KAgMnCl6 in P312; HSE; electron effective mass m*: 4.61 m₀
Cd4Mg2SeTe5 in Cm, on the lattice of Hg4Mg2SeTe5; GGA-PBEsol; electron effective mass m*: 0.09 m₀